Simulation summary

EuSn(BO3)2 (R-3)
functional: r²SCAN
remark: with spin-orbit coupling
decomposition energy (negative if stable): 32 meV per atom

SrLa8Zr7N16 (P1)
functional: r²SCAN
decomposition energy (negative if stable): 26 meV per atom

MgZn5O6 (C2)
functional: HSE06
decomposition energy (negative if stable): 26 meV per atom

Li3Ti3V5Co8Ge8 (R3m)
functional: r²SCAN
decomposition energy (negative if stable): 11 meV per atom

Hf2N2Po (Immm)
functional: r²SCAN
remark: with spin-orbit coupling
decomposition energy (negative if stable): 64 meV per atom

Mg3Al4As6S8Br2 (P-3m1)
functional: r2SCAN+rVV10
decomposition energy (negative if stable): 34 meV per atom

Os3Ir7Al11 (Cmmm)
functional: r²SCAN
decomposition energy (negative if stable): 19 meV per atom
atomization energy per atom: 6.30 eV per atom
total density of states (TDOS) at E_F: 0.15 per eV per atom

Cu2AuPS4 (I-42m)
functional: HSE06+D3
remark: with spin-orbit coupling
decomposition energy (negative if stable): 42 meV per atom

TlHf4Te5 (P-6m2)
functional: r2SCAN+rVV10
remark: with spin-orbit coupling
decomposition energy (negative if stable): 37 meV per atom

HfGe4O10 (C2/m)
functional: r²SCAN
decomposition energy (negative if stable): 82 meV per atom

LaHgSb (Cmcm)
functional: r2SCAN+D4
remark: with spin-orbit coupling
decomposition energy (negative if stable): 52 meV per atom

K5NaLiAl3Ge2O12 (P1)
functional: r²SCAN
decomposition energy (negative if stable): 31 meV per atom

Cu6Sn4Si6P12S (I-43m)
functional: r2SCAN+rVV10
decomposition energy (negative if stable): 28 meV per atom

Ba2Zr3Ir7Pt2Al5 (Amm2)
functional: r²SCAN
decomposition energy (negative if stable): 48 meV per atom
total density of states (TDOS) at E_F: 0.35 per eV per atom

CdBe3Se4 (P2_1)
functional: r2SCAN+rVV10
decomposition energy (negative if stable): 27 meV per atom

Lu6Os6Ga16Si (Fm-3m)
functional: r²SCAN
decomposition energy (negative if stable): 52 meV per atom
total density of states (TDOS) at E_F: 0.41 per eV per atom

BaPtBi (P213)
functional: r²SCAN
remark: with spin-orbit coupling
decomposition energy (negative if stable): 56 meV per atom

Zn2SbN3 (Imm2)
functional: r2SCAN+rVV10
remark: with spin-orbit coupling
decomposition energy (negative if stable): 54 meV per atom

CoNi3Ge4 (Pmn2_1)
functional: r²SCAN
decomposition energy (negative if stable): -2 meV per atom
total density of states (TDOS) at E_F: 0.32 per eV per atom

Sc5Zr7Ni8Cu4Sn12 (Cm)
functional: r²SCAN
decomposition energy (negative if stable): 12 meV per atom
total density of states (TDOS) at E_F: 0.21 per eV per atom

Sc3Ta2S10 (C2/m)
functional: r2SCAN+D4
decomposition energy (negative if stable): 61 meV per atom

Hf10Ge4Si8SbTe (Pmm2)
functional: r²SCAN
decomposition energy (negative if stable): 27 meV per atom
total density of states (TDOS) at E_F: 0.26 per eV per atom

Cd4ZnBe3S8 (Pc)
functional: r2SCAN+rVV10
decomposition energy (negative if stable): 26 meV per atom

SrO2 (I4/mmm)
functional: r2SCAN+rVV10
decomposition energy (negative if stable): -112 meV per atom

Ga5O6N (C2/m)
functional: r2SCAN+rVV10
decomposition energy (negative if stable): 38 meV per atom

MgTaCoOs (F-43m)
functional: r²SCAN
remark: with spin-orbit coupling
decomposition energy (negative if stable): 51 meV per atom

Sn3O4F4 (C2/c)
functional: r2SCAN+rVV10
decomposition energy (negative if stable): 31 meV per atom

Bi8AuSc7(BO3)16 (P-1)
functional: r2SCANh
remark: with spin-orbit coupling
decomposition energy (negative if stable): 21 meV per atom

Mo2Au2CO2 (R-3m)
functional: r²SCAN
decomposition energy (negative if stable): 59 meV per atom

AlNbO3 (P-62m)
functional: r²SCAN
decomposition energy (negative if stable): 27 meV per atom

KBa3Sr4Ir4Ta4O24 (P-42m)
functional: r²SCAN
decomposition energy (negative if stable): 21 meV per atom
total density of states (TDOS) at E_F: 0.34 per eV per atom

Ir3Ge2 (P-3m1)
functional: r²SCAN
remark: with spin-orbit coupling
decomposition energy (negative if stable): 109 meV per atom